First-principles data

Compound  Symmetry  Functional  Result
Th3P4-type Th3Sb4  -  r2SCAN+rVV10 and r2SCAN  elastic constant (C11) 155 GPa; elastic constant (C12) 49.8 GPa; elastic constant (C44) 43.2 GPa
SrB4O7  Pmn2_1, #31  DFT (r2SCAN)  elastic constant (C44) 118 GPa; elastic constant (C55) 136 GPa; elastic constant (C66) 131 GPa
Cr2ScBiO6  R3, #146  r2SCAN+U and HSE06  elastic constant (C15) 1.7 GPa
AuAgBaGeS4  C2, #5  r2SCAN+rVV10 and r2SCAN  elastic constant (C11) 86.6 GPa; elastic constant (C12) 29.3 GPa; elastic constant (C13) 37.6 GPa; elastic constant (C22) 53.7 GPa; elastic constant (C23) 28.1 GPa; elastic constant (C33) 73.2 GPa
Ca2VO7As  Cm, #8  DFT (r2SCAN)  elastic constant (C46) 17.1 GPa
RbVO5P  P2_12_12_1, #19  r2SCAN+U and HSE06  elastic constant (C11) 72.7 GPa; elastic constant (C12) 19.0 GPa; elastic constant (C13) 21.2 GPa; elastic constant (C22) 50.7 GPa; elastic constant (C23) 39.3 GPa; elastic constant (C33) 60.1 GPa
WTe3O12  P2, #3  DFT (r2SCAN)  elastic constant (C11) 89.4 GPa; elastic constant (C12) 54.0 GPa; elastic constant (C13) 25.5 GPa; elastic constant (C22) 198 GPa; elastic constant (C23) 103 GPa; elastic constant (C33) 199 GPa
AgScV2O7  C2  DFT (r2SCAN)  elastic constant (C44) 52.3 GPa; elastic constant (C55) 52.8 GPa; elastic constant (C66) 27.4 GPa; elastic constant (C15) -8.4 GPa; elastic constant (C25) 14.9 GPa; elastic constant (C35) 14.0 GPa
NaH2PO4·H2O  Pna2_1, #33  DFT (r2SCAN)  elastic constant (C11) 64.6 GPa; elastic constant (C12) 27.4 GPa; elastic constant (C13) 20.2 GPa; elastic constant (C22) 68.5 GPa; elastic constant (C23) 23.7 GPa; elastic constant (C33) 47.8 GPa
Ca3Si2O6(OH)2·2H2O  Cc  DFT (r2SCAN)  elastic constant (C11) 130 GPa; elastic constant (C12) 40.9 GPa; elastic constant (C13) 55.4 GPa; elastic constant (C22) 124 GPa; elastic constant (C23) 47.9 GPa; elastic constant (C33) 152 GPa
Ag3NbTe4  P-43m  r2SCAN+rVV10 and r2SCAN  elastic constant (C11) 45.2 GPa; elastic constant (C12) 12.5 GPa; elastic constant (C44) 8.6 GPa
C6H5O3PSn  Cc, #9  r2SCAN+rVV10 and r2SCAN  elastic constant (C44) 11.9 GPa; elastic constant (C55) 17.1 GPa; elastic constant (C66) 11.0 GPa; elastic constant (C15) 5.4 GPa; elastic constant (C25) 1.9 GPa; elastic constant (C35) 4.2 GPa
MgCu2SiSe4  I-42m, #121  DFT (r2SCAN)  elastic constant (C11) 91.5 GPa; elastic constant (C12) 58.8 GPa; elastic constant (C13) 54.6 GPa; elastic constant (C33) 83.4 GPa; elastic constant (C44) 36.1 GPa; elastic constant (C66) 36.0 GPa
ordered Mg0.8Cd0.2S  I-4m2, #119  DFT (r2SCAN)  elastic constant (C11) 94.2 GPa; elastic constant (C12) 33.7 GPa; elastic constant (C13) 52.7 GPa; elastic constant (C33) 73.5 GPa; elastic constant (C44) 30.3 GPa; elastic constant (C66) 11.4 GPa
Cu3PSe3S  Cm, #8  DFT (r2SCAN)  elastic constant (C44) 43.4 GPa; elastic constant (C55) 44.4 GPa; elastic constant (C66) 21.5 GPa; elastic constant (C15) -0.8 GPa; elastic constant (C25) -0.1 GPa; elastic constant (C35) -1.0 GPa
Ti2MgO5  P2_1, #4  DFT (r2SCAN)  elastic constant (C46) 5.1 GPa